Calculated properties

When ZnNbI$_{4}$ [C2/m] is calculated with r2SCAN+D3(BJ), the density of electronic states g(E) within roughly 0.2 eV on either side of the Fermi level is 0.746 states/eV per atom. When Pt$_{5}$Co [Cmmm] is calculated with WC (remark: doubtful: it includes the strain energy of another functional's geometry), the ΔE$_{f}$ is -0.05 eV/atom.